Computed values

| crystal | space group | method | result |
|---|---|---|---|
| Sr2FeNbO6 | Fm-3m | r²SCAN+U shifted to the HSE06 gap | absorption threshold for vertical transitions at α = 10 μm⁻¹ 4.33 eV; direct absorption coefficient at 589 nm 0.00 per μm; ideal PCE at 0.5 μm absorber thickness (direct transitions only) 0.9 % |
| cubic Rb2PbZnF6 | Fm-3m | r²SCAN shifted to the HSE06 gap | absorption threshold for vertical transitions at α = 10 μm⁻¹ 6.30 eV; direct absorption coefficient at 589 nm 0.00 per μm; ideal PCE at 0.5 μm absorber thickness (direct transitions only) 0.0 % |
| cubic Li4CrF7 | F-43m | r²SCAN+U shifted to the HSE06 gap | absorption threshold for vertical transitions at α = 10 μm⁻¹ 8.42 eV; direct absorption coefficient at 589 nm 0.00 per μm; ideal PCE at 0.5 μm absorber thickness (direct transitions only) 0.0 % |
| cubic strontium nickel molybdate | - | r²SCAN+U shifted to the HSE06 gap | absorption threshold for vertical transitions at α = 10 μm⁻¹ 3.83 eV; direct absorption coefficient at 589 nm 0.00 per μm; ideal PCE at 0.5 μm absorber thickness (direct transitions only) 0.5 % |
| cubic LiTl2CrF6 | Fm-3m | r²SCAN+U shifted to the HSE06 gap | absorption threshold for vertical transitions at α = 10 μm⁻¹ 6.17 eV; direct absorption coefficient at 589 nm 0.00 per μm; ideal PCE at 0.5 μm absorber thickness (direct transitions only) 0.0 % |
| cubic Rb4BiPa3O12 | Im-3m | r²SCAN shifted to the HSE06 gap | absorption threshold for vertical transitions at α = 10 μm⁻¹ 3.51 eV; direct absorption coefficient at 589 nm 0.00 per μm; ideal PCE at 0.5 μm absorber thickness (direct transitions only) 3.5 % |
| Cs2AgScF6 | Fm-3m | r²SCAN shifted to the HSE06 gap | absorption threshold for vertical transitions at α = 10 μm⁻¹ 7.69 eV; direct absorption coefficient at 589 nm 0.00 per μm; ideal PCE at 0.5 μm absorber thickness (direct transitions only) 0.0 % |
| monoclinic TlTcH2Cl8 | C2/m | r²SCAN+rVV10 shifted to the HSE06 gap | absorption threshold for vertical transitions at α = 10 μm⁻¹ 1.17 eV; ideal PCE at 0.5 μm absorber thickness (direct transitions only) 15.5 % |
| cubic chromic fluoride (CrF3) | Fd-3m | r²SCAN+U shifted to the HSE06 gap | absorption threshold for vertical transitions at α = 10 μm⁻¹ 5.78 eV; direct absorption coefficient at 589 nm 0.00 per μm; ideal PCE at 0.5 μm absorber thickness (direct transitions only) 0.0 % |
| cubic Ba2BiPaO6 | Fm-3m | r²SCAN shifted to the HSE06 gap | absorption threshold for vertical transitions at α = 10 μm⁻¹ 4.78 eV; direct absorption coefficient at 589 nm 0.00 per μm; ideal PCE at 0.5 μm absorber thickness (direct transitions only) 0.0 % |
| cubic K4MgU3O12 | Im-3m | r²SCAN shifted to the HSE06 gap + SOC | absorption threshold for vertical transitions at α = 10 μm⁻¹ 4.31 eV; direct absorption coefficient at 589 nm 0.00 per μm; ideal PCE at 0.5 μm absorber thickness (direct transitions only) 0.8 % |
| cubic Hg2Ni2SF6 | Fd-3m | r²SCAN+U shifted to the HSE06 gap | absorption threshold for vertical transitions at α = 10 μm⁻¹ 5.25 eV; direct absorption coefficient at 589 nm 0.00 per μm; ideal PCE at 0.5 μm absorber thickness (direct transitions only) 0.1 % |
| rock-salt BaSe | Fm-3m | r²SCAN+rVV10 shifted to the HSE06 gap | absorption threshold for vertical transitions at α = 10 μm⁻¹ 3.29 eV; direct absorption coefficient at 589 nm 0.00 per μm; ideal PCE at 0.5 μm absorber thickness (direct transitions only) 3.7 % |
| cubic Na6PbI8 | Fm-3m | r²SCAN+rVV10 shifted to the HSE06 gap | absorption threshold for vertical transitions at α = 10 μm⁻¹ 4.27 eV; direct absorption coefficient at 589 nm 0.00 per μm; ideal PCE at 0.5 μm absorber thickness (direct transitions only) 0.0 % |
| Tl6MgBr8 | Fm-3m | r²SCAN+rVV10 shifted to the HSE06 gap | absorption threshold for vertical transitions at α = 10 μm⁻¹ 3.87 eV; direct absorption coefficient at 589 nm 0.00 per μm; ideal PCE at 0.5 μm absorber thickness (direct transitions only) 3.3 % |
| cubic Ba3GeO5 | P-43m | r²SCAN shifted to the HSE06 gap | absorption threshold for vertical transitions at α = 10 μm⁻¹ 6.05 eV; direct absorption coefficient at 589 nm 0.00 per μm; ideal PCE at 0.5 μm absorber thickness (direct transitions only) 0.0 % |
| spinel nickel orthogermanate | - | r²SCAN+U shifted to the HSE06 gap | absorption threshold for vertical transitions at α = 10 μm⁻¹ 5.23 eV; direct absorption coefficient at 589 nm 0.00 per μm; ideal PCE at 0.5 μm absorber thickness (direct transitions only) 0.0 % |
| cubic K2NaCoH6 | Fm-3m | r²SCAN shifted to the HSE06 gap | absorption threshold for vertical transitions at α = 10 μm⁻¹ 5.87 eV; direct absorption coefficient at 589 nm 0.00 per μm; ideal PCE at 0.5 μm absorber thickness (direct transitions only) 0.0 % |
| cubic lead hafnium oxide | Pm-3m | r²SCAN shifted to the HSE06 gap + SOC | absorption threshold for vertical transitions at α = 10 μm⁻¹ 3.70 eV; direct absorption coefficient at 589 nm 0.00 per μm; ideal PCE at 0.5 μm absorber thickness (direct transitions only) 3.3 % |
| cubic Cs2LiMoBr6 | Fm-3m | r²SCAN+U+rVV10 shifted to the HSE06 gap | absorption threshold for vertical transitions at α = 10 μm⁻¹ 3.97 eV; direct absorption coefficient at 589 nm 0.00 per μm; ideal PCE at 0.5 μm absorber thickness (direct transitions only) 1.1 % |
| cubic ordered K0.25Li0.75NiF3 | Im-3 | r²SCAN+U shifted to the HSE06 gap | absorption threshold for vertical transitions at α = 10 μm⁻¹ 6.63 eV; direct absorption coefficient at 589 nm 0.00 per μm; ideal PCE at 0.5 μm absorber thickness (direct transitions only) 0.0 % |
| cubic ordered SrHf0.5Ti0.5O3 | Fm-3m | r²SCAN shifted to the HSE06 gap | absorption threshold for vertical transitions at α = 10 μm⁻¹ 4.75 eV; direct absorption coefficient at 589 nm 0.00 per μm; ideal PCE at 0.5 μm absorber thickness (direct transitions only) 0.0 % |
| GdInF6 | Fm-3m | r²SCAN shifted to the HSE06 gap | absorption threshold for vertical transitions at α = 10 μm⁻¹ 8.96 eV; direct absorption coefficient at 589 nm 0.00 per μm; ideal PCE at 0.5 μm absorber thickness (direct transitions only) 0.0 % |
| Fr2LiScF6 | Fm-3m | r²SCAN shifted to the HSE06 gap | absorption threshold for vertical transitions at α = 10 μm⁻¹ 8.89 eV; direct absorption coefficient at 589 nm 0.00 per μm; ideal PCE at 0.5 μm absorber thickness (direct transitions only) 0.0 % |
| cubic Mg31NiO32 | Pm-3m | r²SCAN+U shifted to the HSE06 gap | absorption threshold for vertical transitions at α = 10 μm⁻¹ 7.11 eV; direct absorption coefficient at 589 nm 0.00 per μm; ideal PCE at 0.5 μm absorber thickness (direct transitions only) 0.0 % |
| Fr2RbGdF6 | Fm-3m | r²SCAN shifted to the HSE06 gap | absorption threshold for vertical transitions at α = 10 μm⁻¹ 9.21 eV; direct absorption coefficient at 589 nm 0.00 per μm; ideal PCE at 0.5 μm absorber thickness (direct transitions only) 0.0 % |
| cubic Ba2CrNbO6 | Fm-3m | r²SCAN+U shifted to the HSE06 gap | absorption threshold for vertical transitions at α = 10 μm⁻¹ 4.52 eV; direct absorption coefficient at 589 nm 0.00 per μm; ideal PCE at 0.5 μm absorber thickness (direct transitions only) 0.0 % |
| ideal beta-cristobalite silicon(IV) oxide | - | r²SCAN shifted to the HSE06 gap | absorption threshold for vertical transitions at α = 10 μm⁻¹ 9.55 eV; direct absorption coefficient at 589 nm 0.00 per μm; ideal PCE at 0.5 μm absorber thickness (direct transitions only) 0.0 % |
| CsCl-type rubidium iodide | - | r²SCAN+rVV10 shifted to the HSE06 gap | absorption threshold for vertical transitions at α = 10 μm⁻¹ 5.59 eV; direct absorption coefficient at 589 nm 0.00 per μm; ideal PCE at 0.5 μm absorber thickness (direct transitions only) 0.0 % |
| NaPb2IO6 | Fm-3m | r²SCAN shifted to the HSE06 gap | absorption threshold for vertical transitions at α = 10 μm⁻¹ 5.00 eV; direct absorption coefficient at 589 nm 0.00 per μm; ideal PCE at 0.5 μm absorber thickness (direct transitions only) 0.0 % |
| Cs2PoCl6 | Fm-3m | r²SCAN+rVV10 shifted to the HSE06 gap | absorption threshold for vertical transitions at α = 10 μm⁻¹ 4.34 eV; direct absorption coefficient at 589 nm 0.00 per μm; ideal PCE at 0.5 μm absorber thickness (direct transitions only) 0.0 % |
| cubic zinc dinitrate (Zn(NO3)2) | Pa-3 | r²SCAN shifted to the HSE06 gap | absorption threshold for vertical transitions at α = 10 μm⁻¹ 6.77 eV; direct absorption coefficient at 589 nm 0.00 per μm; ideal PCE at 0.5 μm absorber thickness (direct transitions only) 0.0 % |